Within PBEsol, GeSiO4 in Cmmm (pressure: 8 GPa) is found to have an electron effective mass m* of 0.35 mₑ.
nitratine (nitrate of soda) in R-3c (+1.5% biaxial strain parallel to (11-20)) was studied in PBE (remark: doubtful: the differences between the cells may be largely numerical noise or rounding), where its electron effective mass m* equals 2.38 mₑ.
SrBaZr2O6 in Pmm2 was studied in PBEsol, where its electron effective mass m* equals 0.56 mₑ.
Within LDA, Zn2CdS3 in Cmc21 is found to have an electron effective mass m* of 0.14 mₑ.
Ga3AlP4 in Amm2 (pressure: 3 GPa) was studied in rSCAN (remark: doubtful), where its electron effective mass m* equals 0.49 mₑ.
Sc2TaVO8 in I-4 (-3% biaxial strain in (001), no Poisson relaxation) was studied in PBEsol, where its electron effective mass m* equals 3.31 mₑ.
Within PBE, In2GaAl3P6 in Cm (remark: doubtful) is found to have an electron effective mass m* of 0.35 mₑ.
Within LDA, Mg2CdZn3O6 in Cm is found to have an electron effective mass m* of 0.20 mₑ.
GaAlAs2 in Pmc21 was studied in r²SCAN, where its electron effective mass m* equals 0.26 mₑ.
Within PBEsol, Tl3AsSe2S in Cm (+0.75% biaxial strain parallel to (001)) is found to have an electron effective mass m* of 0.28 mₑ.
KYS2 in R-3m was studied in LAK, where its electron effective mass m* equals 0.58 mₑ.
TiSiO4 in P2 (-1.5% biaxial strain in the (001) plane, other dimensions held) was studied in r²SCAN (remark: doubtful), where its electron effective mass m* equals 5.94 mₑ.
Li3Cl2Br in P-6m2 was studied in MS2, where its electron effective mass m* equals 0.50 mₑ.
columbite titania (+2% biaxial strain in (100), no Poisson relaxation) was studied in LDA (remark: doubtful), where its electron effective mass m* equals 1.80 mₑ. Measurements on unstrained TiO2 (anatase, I41/amd) find an electron mass of 1 m_e (smallest effective mass, slightly oxygen-deficient).
Within PBE, CsRbSiBrI5 in Imm2 is found to have an electron effective mass m* of 0.36 mₑ.
NaLiB2F8 in Amm2 (+1% biaxial strain in the (010) plane, other dimensions held) was studied in PBEsol, where its electron effective mass m* equals 0.67 mₑ.
PdBrCl in Cc (+2% axial strain along [100] at fixed cross-section) was studied in rev-vdW-DF2, where its electron effective mass m* equals 0.67 mₑ.
Within PBE, MgZnSn2O6 in R3 (+0.75% biaxial strain parallel to (0001)) is found to have an electron effective mass m* of 0.23 mₑ.
Within PBEsol, GeSi4C5 in R3m is found to have an electron effective mass m* of 0.37 mₑ.
Within LDA, Al2PAs in P-4m2 is found to have an electron effective mass m* of 0.34 mₑ.
SnSiO4 in Pmma was studied in PBE, where its electron effective mass m* equals 0.49 mₑ.
Within PBEsol, Sn2Pb2SeTe3 in Pm is found to have an electron effective mass m* of 0.18 mₑ.
PtTa2P3F3 in Cm was studied in PBE+D3(BJ), where its electron effective mass m* equals 0.52 mₑ.
Within PBE, Cs3TiF7 in P4/mbm (-1.2% biaxial strain parallel to (001)) (remark: doubtful) is found to have an electron effective mass m* of 8.75 mₑ.